Computed values

scalar-relativistic r2SCAN run on isolated neutral Kr–Zr atom pair, lowest electronic state found, spin-unrestricted finished: ⟨S^2⟩ at 1.3 Å separation = 1.01, ⟨S^2⟩ at 1.4 Å separation = 1.01, ⟨S^2⟩ at 1.5 Å separation = 1.01, ⟨S^2⟩ at 1.6 Å separation = 1.01, ⟨S^2⟩ at 1.8 Å separation = 2.41, ⟨S^2⟩ at 2 Å separation = 2.45